compound	space group	system	theory	remark	surface energy [J/m²]
akimotoite (magnesium metasilicate)	-	(11-20)-oriented surface, thickness t = 9.4 Å	optB88-vdW	doubtful: it includes the strain energy of another functional's geometry	1.65
tetragonal AlGaP2	P-4m2, tetragonal	(100)-oriented surface, thickness t = 5.8 Å	DFT-PBEsol	doubtful: it includes the strain energy of another functional's geometry	0.99